When orthorhombic TiPt₃ [Pmmn, #59] is calculated with r²SCAN, the magnetic moment is 0.00 μB per atom.

When cubic Nb (niobium) [Im-3m, #229] is calculated with r²SCAN+rVV10, the E_f is 0.00 eV atom⁻¹.

When mercury in a 1000 nm thick film of Ga₁₇In₁₉N₃₆ with a doping level of 1×10^18 cm^-3 is calculated with drift-diffusion with HSE06 capture coefficients and PBE+U band edges corrected to HSE06, the open-circuit voltage Voc is 1.18 V.

When triclinic TaReO₆ [P-1, #2] (no spin) is calculated with r²SCAN+rVV10, the E_f is -2.29 eV atom⁻¹.

When K7LiSc8Cl16F16 [Fmm2] is calculated with r²SCAN, the E_f is -3.19 eV atom⁻¹.

When ZrCuGeAs [P4/nmm] is calculated with r²SCAN, the atomic volume is 16.6 Å³/atom.

We ran r²SCAN on ZrAl3-type Pd₃Tl and found that its E_f is -0.25 eV atom⁻¹.

We ran r²SCAN on monoclinic TlPb₂Br₄Cl₃ [C2/m, #12] and found that its E_f is -1.01 eV atom⁻¹.

We ran r²SCAN on Pr3Cu4Ge4 [Immm] and found that its mass density is 7.63 g/cm3, its energy relative to competing phases is 30 meV/atom and its DOS at EF is 0.23 per eV per atom.

When trigonal TlAl(SO₄)₂ (thallium aluminum sulfate) [P-3, #147] is calculated with r²SCAN, the high-frequency dielectric constant is 2.70, the frequency of the lowest Γ-point optical mode is 44 cm⁻¹ and the maximum phonon frequency ω_max at Γ (with NAC) is 1276 cm⁻¹.

We ran r²SCAN on the (101) surface plane of tetragonal AcGaGe [I4₁md, #109] and found that its surface energy γ is 0.98 J/m².

When the (0001) surface plane of rhombohedral CsTi₂Se₃S [R-3m, #166] (another cut) is calculated with PBE, the surface energy γ is 0.42 J/m².